The etch step (*O)2SiF2 + CF3(g) → (*O)SiF2• + *OCF3 (CF3• breaking the Si-O back bond, from the O side) on a-SiO2 with F at an areal density of 4.1 × 10¹⁴ cm⁻² (initial bond lengths of one Si at the site: Si–F 1.56, 1.58 Å and Si–O 1.60, 1.61 Å, 1.61 Å bond cleaved, 1.45 nm² cell) was studied in HSE06-D3(BJ)//r²SCAN+rVV10 with a ωB97M-V cluster correction (remark: not checked against measurements; one patch of a glass that a learned potential made; one site of one small amorphous model; the surface is metastable, as it has a lower form), where its reactant adsorption energy (negative if bound) equals -0.21 eV and its product energy relative to the separated reactants equals 1.87 eV.
Within HSE06-D3(BJ)//r²SCAN+rVV10, the etch step (*Ge)2(*GeH)GeBr + HCl(g) → (*Ge)2GeBrCl + *GeH2 (HCl breaking the Ge-Ge dimer bond) on (2×1) Ge(100) with one hydrogen atom chemisorbed on each atom of the surface dimers (in-plane cell area of 1.28 nm²) (remark: not checked against measurements) is found to have a reactant adsorption energy (negative if bound) of -0.28 eV, a product energy relative to the separated reactants of 0.08 eV and a reaction energy E_rxn of product formation at the best site located, referenced to infinitely separated reactants of -0.39 eV.